r2SCAN+rVV10 predicts that a shorted capacitor of tetragonal (P4mm) KNbO3 (001) between TiN(001) electrodes (16 cation planes thick, ending in NbO2 below and KO above, rock-salt TiN strained to fit the film, started as one domain, polarized away from the top interface) (remark: not checked against measurements; the electrode is strained by up to 6.0%; carriers spilled into the film in r2SCAN+rVV10, so barriers and fields reflect a pinned band edge, not the interface) has an out-of-plane polarization ratio P_mid-film/P_bulk of 95 %.